Computed values

When magnesium zinc cadmium oxide (MgZnCd4O6) in Cm, No. 8 is calculated with GGA-PBE, the mean Zn–neighbor distance (4 nearest neighbors) is 2.020 Å and the mean Cd–neighbor distance (4 nearest neighbors) is 2.215 Å.